Calculated properties

Cm<sub>2</sub>SiAt<sub>2</sub> (space group P-3m1, trigonal) / r2SCAN+rVV10 / density of states at the Fermi level with spin-orbit coupling 0.12 per eV per atom
Mg<sub>4</sub>Mo<sub>2</sub>O<sub>9</sub> (space group C2/c, monoclinic) / r2SCAN+U / bulk modulus B<sub>0</sub> 156 GPa
Y<sub>4</sub>NiSe<sub>3</sub> (space group Cmmm, orthorhombic) / HSE06 / largest magnitude of the magnetisation integrated over one Ni-centred atomic sphere 0.14 Bohr magnetons / largest magnitude of the magnetisation integrated over one Y-centred atomic sphere 0.11 Bohr magnetons
Ca3C3Cl2 (space group Cmcm) / r2SCAN / second-order elastic constant C<sub>44</sub> 19.9 GPa / second-order elastic constant C<sub>55</sub> 10.7 GPa / second-order elastic constant C<sub>66</sub> 30.1 GPa